Computed values

tetragonal TaRhIr2 [P4/mmm, #123], on the lattice of TaRhCo2; BLYP; electronic density of states near the Fermi level (within about 0.2 eV) 0.318 states/eV per atom; average vF 7.687 10⁵ m/s
orthorhombic Ru2CoNiAl4 [Cmmm, #65], -3% biaxial strain in the (001) plane, other dimensions held; SCAN; electronic density of states near the Fermi level (within about 0.2 eV) 0.419 states/eV per atom